Calculated properties

At the r2SCAN with HSE06 band edges level, diamond(100) with a Ti3AlC2 overlayer (remark: this method failed its lab check) shows an E_c − E_F at the interface of 4.08 eV and an E_F − E_v at the interface of 1.21 eV.